First-principles data

| Formula | Symmetry | Functional | Compression modulus [GPa] |
|---|---|---|---|
| KNaCaSn | F-43m | PET-OMat-S (machine-learned potential) | 20 |